[DFT-PBE] orthorhombic ZnAs, (001) facet, 7.6 Å film: electron affinity (EA) = 3.88 eV
[PET-OMat-S (machine-learned potential)] monoclinic Ge₂BiSbTe₅ in #8, (010) facet, 9.1 Å film: γ_surf = 0.14 J m-2
[rigid-ion Morse (force field)] ilmenite-type MgSnO3 in R-3, (11-20) surface, 8.0 Å film: γ_surf = 1.92 J m-2
[DFT-PBE] Na5MnO4 in Pmn21, N substituting for O (site 1 of 3), 12.5% N: a = 7.828 Å, unit cell dimension b = 6.093 Å, unit-cell parameter c = 5.930 Å, average nearest-neighbor distance at the doped site = 1.732 Å, atomic volume change ΔΩ/Ω_0 = 0.935 %